{"formula": "BaNi2Al9", "sg": "P6/mmm", "xc": "r²SCAN", "ħω_p,a [eV]": 3.8, "c-axis plasma frequency [eV]": 4.5}
{"formula": "SrAu2Al2", "sg": "P4/nmm", "xc": "r²SCAN", "mean Sr on-site force constant [N/m]": 69, "mean Au on-site force constant [N/m]": 85, "mean Al on-site force constant [N/m]": 92}
{"formula": "LiNd2OsO6", "sg": "P21/c", "xc": "r2SCAN and HSE06", "electronic part of the relative permittivity (εel)": 4.65, "lattice contribution to the static dielectric constant": 13.8, "refractive index": 2.16, "optical birefringence": 0.061, "reflectance R (hν < Eg)": 0.134, "αe [Å³ per formula unit]": 15.9}
{"formula": "tetragonal KIO4", "sg": "I41/a", "xc": "r²SCAN", "maximum phonon frequency [cm-1]": 884, "highest longitudinal-optic mode frequency at the Brillouin zone centre [cm-1]": 884, "⟨ωph⟩ [cm-1]": 329, "Debye temperature from the mean phonon frequency [K]": 631, "largest gap in the phonon spectrum [cm-1]": 463, "zero-point vibrational energy (ZPVE) [meV/atom]": 61.1}